DFT results

compound & case & functional & Sn-N Wiberg bond order (bond to the leaving group) & intrinsic atomic orbital charge on the central Sn [e] & intrinsic atomic orbital charge on the leaving N [e] & Sn-F Wiberg bond order (forming bond) \\
\hline
earliest transition state on the aqueous HF reaction path that cleaves the Sn-N bond of the oxidised Sn nitride surface cluster SnF$_{3}$-NHSn(OH)$_{3}$ & 3 further explicit waters, etchant at 1 mol/L, a path on which the metal first binds the new group; at this point: Sn-F forms and 2 H transfers & ωB97M-V/SMD//B3LYP-D4 & 0.52 & 2.09 & -0.95 & 0.04 \\